Task: estimate the r2SCAN meta-GGA result for CaPd$_9$Bi$_2$ (P4/mmm, No. 123).
Answer: free-carrier plasma energy without interband screening 2.71 eV, LSPR quality factor −ε′/ε″ (λ = 633 nm) 0.10, fraction of incident sunlight absorbed by an opaque specimen 38 %, light transmittance τ$_v$ of a 10 nm layer 16 %, spectral width of the hyperbolic regime 0.00 eV and mean ε2 over 800–2500 nm (interband only, no Drude term) 45

Q: What does r2SCAN meta-GGA give for Y$_2$Ti$_2$Fe$_{15}$ (R$\bar{3}$m, No. 166)?
A: The ⟨V$_{Bader}$⟩(Y) is 14.9 Å3, the ⟨V$_{Bader}$⟩(Ti) is 11.0 Å3 and the ⟨V$_{Bader}$⟩(Fe) is 14.5 Å3.

Q: What does r2SCAN meta-GGA give for Ta$_2$MoCo (P4/mmm, No. 123)?
A: The d ln μ/d ln V of the magnetic moment μ is 1.48 and the bulk modulus of elasticity is 221 GPa.

Task: estimate the r2SCAN meta-GGA result for AgBiW$_2$O$_8$ (silver bismuth tungstate) (I$\bar{4}$, No. 82).
Answer: hydrostatic pressure coefficient of the energy gap -22.9 meV/GPa, computed slope of E$_g$ versus the natural logarithm of volume 2.06 eV, computed dE_g^dir/d ln V 1.40 eV and bulk modulus of elasticity 90.0 GPa